DFT results

NaBaAs in No. 189 was studied in DD-r2SCANH with spin-orbit coupling, where its E_g^dir − E_g (DD-r2SCANH) equals 0.00 eV.

CrVO4-type FePO4 was studied in r2SCAN+U, where its formation energy equals -2.19 eV per atom. Measurements on FePO4 (heterosite, Pnma) find a formation enthalpy of -299.6 kcal/mol.

Within r2SCAN meta-GGA, CaPtGe3 in No. 107 is found to have a cell volume per atom of 19.8 Å³/atom.

BPH3F5 in No. 146 was studied in r2SCAN+D4, where its formation energy equals -1.92 eV per atom.